Task: estimate the hybrid DFT (HSE06) result for V_O with 2 added F near the a-HfO2/a-SiO2 interface (depth in a-SiO2 = 0.8 Å, relative to interface 1) (remark: one site in one model; not checked against measurements).
Answer: binding energy (positive if bound) relative to 2 separate atoms of interstitial F 4.8 Å into the amorphous SiO2, Fermi level at mid-gap of amorphous HfO2 4.51 eV and energy gained by binding 2 separate interstitial F atoms from 4.8 Å into a-SiO2 (positive if bound), EF at the bottom of the a-HfO2 conduction band -1.04 eV